Simulation summary

## Co2Cu4Al (R3m, rhombohedral)
DFT-PBEsol results
total magnetic moment per atom: 0.40 μ_B/atom

## Cu2GeSe3 (Cc), -1% uniaxial strain along [100]
DFT-PBEsol results
strain energy: 0.574 meV atom⁻¹
axial stress under uniaxial loading (tensile positive): -0.822 GPa

## Hg2Be2S3Te (Cm, monoclinic)
DFT-PBEsol results
ΔE_f: -0.42 eV per atom

## VNO5 (P4/nmm)
r2SCAN+D3(BJ) results
energy at which optical absorption first reaches 10 per micrometre: 2.106 eV
R(589 nm): 23.63 %
index of refraction at 589 nm: 2.803
k (589 nm): 0.467
index of refraction at 193 nm: 1.416
k (193 nm): 1.642

## Mg2Ge3ZnO6 (Pm)
r2SCAN-L results
computed electronic band gap: 1.30 eV

## ZnAlSbSe (R3m, rhombohedral), fixed CdAlSbSe cell
PET-OMat-S (machine-learned potential) results
remark: doubtful: a control may not isolate what it is meant to, or may not be quite as described
K_0: 29 GPa

## KBa2BiO5 (Immm, orthorhombic), biaxially strained by -1% in the (010) plane
SG4 results
remark: doubtful
m_h* (harmonic average over directions): 1.781 m₀

## InPS (C2/m)
r2SCAN+D3(BJ) results
computed minimum direct band gap: 1.223 eV

## Ag2UF8 (I4/mmm, tetragonal)
LAK results
remark: doubtful
effective mass of electrons: 4.83 m₀

## AgWP2S6 (P2/c, monoclinic)
r2SCAN+rVV10 results
mean atomic volume: 19.9 Å³ per atom

## PtNi7 (P-6m2, hexagonal)
DFT-HSE06 results
remark: doubtful: the cell isn't fully relaxed
total magnetic moment per atom: 0.83 μ_B/atom

## Zr2NbSn2Se10 (P3m1, trigonal)
v2-sregTM results
near-Fermi-level density of states (DOS, window half-width ≈ 0.4 eV): 0.215 states/eV per atom

## Ga3Al2P4Sb (Imm2, orthorhombic), biaxially strained by +3% in the (001) plane
PET-OMAD-S (machine-learned potential) results
mean atomic volume: 22.3 Å³ per atom

## Al (Fm-3m)
DFT-PBEsol results
K_0: 83 GPa
measured: bulk modulus = 70 GPa (typical value)

## SnGe3Se3Te (Amm2, orthorhombic), biaxially strained by +2% in the (100) plane
r2SCAN0 results
computed minimum direct band gap: 1.342 eV
median photon energy hν for optical transitions: 2.661 eV

## Co5Fe3 (Cmmm)
DFT-PBEsol results
lattice constant a: 5.656 angstrom
b-axis length: 7.825 angstrom
length of lattice vector c: 3.913 angstrom